PBE run on NbNi9Zn2 (space group P4/mmm, #123) finished: maximum site-projected spin moment = 0.375 Bohr magnetons
PBEsol run on MoTe2, freestanding sheet finished: softest optical mode frequency at q = 0 (negative if unstable) = 118.1 cm-1